At the r2SCAN level, a nearest-neighbor F_i–B_Si pair in diamond cubic elemental silicon (net charge 0 e) (remark: such values missed their lab check; one k-point can split like atoms by about 0.3 eV; the frozen core may make Si's shifts 10 to 20% too large) shows an average change in silicon 2p binding energy from its perfect-crystal value for 2 atoms 5.4 Å from the defect center (initial-state approximation) of 0.13 eV.

At the r2SCAN level, a nearest-neighbor Li_i–Sn_Si pair in low quartz (silicon(IV) oxide) (net charge +1 e) (remark: such values missed their lab check) shows an initial-state ΔEB(Si 2p), defective minus perfect crystal, for a single atom 4.0 Å from the defect centre (lower signed value of 2 site types there) of 0.97 eV and a Si 2p BE shift vs. defect-free bulk in the initial-state approximation (single atom 4.0 Å from the defect centre, higher-valued of 2 environments at this distance) of 1.16 eV.